## gaseous SbCl3(NMe3)⁻, doublet, anion of: trichloro(trimethylamine)antimony
ωB97X-D3(BJ) results
center-to-ligand d$_{min}$(Sb–Cl): 2.430 angstrom
longest Sb–Cl distance from the central atom to a ligand: 2.637 angstrom
Sb–N distance: 2.853 angstrom
smallest ∠(Cl–Sb–Cl): 94 degrees
largest Cl–Sb–Cl bond angle: 170 degrees
smallest chlorine–antimony–nitrogen angle: 83 degrees